DFT results

Calculations on orthorhombic BiSnY4N (space group Cmcm, no. 63) with r2SCAN+rVV10 yield a Drude plasma frequency of 2.50 eV, a Fermi velocity v_F (rms) of 3.80 ×10⁵ m/s, a ρ_0 × λ of 31.6 ×10⁻¹⁶ Ω m², a minimum unscreened plasma frequency of 2.19 eV, a largest principal plasma frequency of 2.64 eV and a resistivity–mean free path product along the best axis of 29.1 ×10⁻¹⁶ Ω m².
With r²SCAN, we obtain for rhombohedral Al7Pd2Sc3 (space group R-3m, no. 166) a Drude plasma frequency of 4.08 eV, a Fermi velocity v_F (rms) of 4.89 ×10⁵ m/s, a ρ_0 × λ of 15.2 ×10⁻¹⁶ Ω m², a minimum unscreened plasma frequency of 2.89 eV, a largest principal plasma frequency of 4.56 eV and a resistivity–mean free path product along the best axis of 12.4 ×10⁻¹⁶ Ω m².
Calculations on tetragonal Zn4Ti3Sc (space group P4/mmm, no. 123) with r²SCAN yield a Drude plasma frequency of 2.23 eV, a Fermi velocity v_F (rms) of 3.23 ×10⁵ m/s, a ρ_0 × λ of 34.4 ×10⁻¹⁶ Ω m², a minimum unscreened plasma frequency of 2.14 eV, a largest principal plasma frequency of 2.41 eV and a resistivity–mean free path product along the best axis of 28.4 ×10⁻¹⁶ Ω m².
Calculations on rhombohedral GaPt6Ba2Ge (space group R-3m, no. 166) with r²SCAN yield a Drude plasma frequency of 3.33 eV, a Fermi velocity v_F (rms) of 4.47 ×10⁵ m/s, a ρ_0 × λ of 23.0 ×10⁻¹⁶ Ω m², a minimum unscreened plasma frequency of 1.78 eV, a largest principal plasma frequency of 3.88 eV and a resistivity–mean free path product along the best axis of 17.4 ×10⁻¹⁶ Ω m².
With r²SCAN, we obtain for orthorhombic Al5Rh2Sr (space group Immm, no. 71) a Drude plasma frequency of 4.89 eV, a Fermi velocity v_F (rms) of 6.32 ×10⁵ m/s, a ρ_0 × λ of 13.4 ×10⁻¹⁶ Ω m², a minimum unscreened plasma frequency of 4.02 eV, a largest principal plasma frequency of 5.77 eV and a resistivity–mean free path product along the best axis of 9.77 ×10⁻¹⁶ Ω m².
With r²SCAN, we obtain for cubic SnCuPtSc (space group F-43m, no. 216) a Drude plasma frequency of 3.94 eV, a Fermi velocity v_F (rms) of 5.64 ×10⁵ m/s and a ρ_0 × λ of 18.2 ×10⁻¹⁶ Ω m².
Calculations on monoclinic Sn3AlBa2 (space group Cm, no. 8) with r²SCAN yield a Drude plasma frequency of 2.69 eV, a Fermi velocity v_F (rms) of 4.68 ×10⁵ m/s, a ρ_0 × λ of 33.1 ×10⁻¹⁶ Ω m², a minimum unscreened plasma frequency of 2.39 eV, a largest principal plasma frequency of 2.83 eV and a resistivity–mean free path product along the best axis of 29.6 ×10⁻¹⁶ Ω m².
With r²SCAN, we obtain for trigonal HfSc2Ba3O9 (space group P-3m1, no. 164) a Drude plasma frequency of 1.76 eV, a Fermi velocity v_F (rms) of 1.88 ×10⁵ m/s, a ρ_0 × λ of 31.6 ×10⁻¹⁶ Ω m², a minimum unscreened plasma frequency of 1.38 eV, a largest principal plasma frequency of 1.92 eV and a resistivity–mean free path product along the best axis of 27.1 ×10⁻¹⁶ Ω m².